Within RPBE, a (11-20)-oriented Co4GaGe3 surface [R3] is found to have a surface formation energy of 1.2 J/m2.

Within r2SCAN+rVV10, a (111)-oriented Cs2HfSe3 surface [Cmcm] is found to have a surface formation energy of 0.3 J/m2.

a (111)-oriented LaGaSn surface [Cmcm] was studied in r2SCAN+rVV10 (remark: perhaps lowered by a distortion), where its surface formation energy equals 0.6 J/m2.

Within r2SCAN, a (111)-oriented Zr8Pd3In surface [P4/mmm] is found to have a surface formation energy of 1.8 J/m2.

Within r2SCAN, a (120)-oriented Lu15BiO16Se8 surface [Cm] is found to have a surface formation energy of 0.7 J/m2.

Within r2SCAN, the (20-1) surface of Sc2CoGeSi [C2/m] is found to have a surface formation energy of 1.3 J/m2.

Within r2SCAN, a (30-31)-oriented LaSm3 surface [P6_3/mmc] is found to have a surface formation energy of 0.9 J/m2.

Within r2SCAN, a (101)-oriented Rb8Na16TaSb7Se32 surface [I-42m] is found to have a surface formation energy of 0.3 J/m2.

a (001)-oriented Ag5In2 surface [Cccm] was studied in r2SCAN, where its surface formation energy equals 0.8 J/m2.

Within r2SCAN+rVV10, a (331)-oriented ordered Cd0.75Zn0.25Se surface [P-43m] is found to have a surface formation energy of 0.6 J/m2.

Within r2SCAN+rVV10, the (010) surface of ZnBe2Se3 [Cc] is found to have a surface formation energy of 0.6 J/m2.

Within r2SCAN, a (101)-oriented Ag2Al2SeS3 surface [C2] is found to have a surface formation energy of 0.6 J/m2.

Within r2SCAN, a (130)-oriented Cu7AuGa8O16 surface [C2/m] is found to have a surface formation energy of 1.0 J/m2.

Within r2SCAN+rVV10, the (010) surface of Cu2CdSiSe3S [Pmn21] is found to have a surface formation energy of 0.3 J/m2.

Within r2SCAN+rVV10, a (20-1)-oriented SnH4 surface [C2/c] is found to have a surface formation energy of 0.1 J/m2.

Within r2SCAN, a (103)-oriented Ga3O3N surface [Imm2] (remark: may be polar) is found to have a surface formation energy of 1.6 J/m2.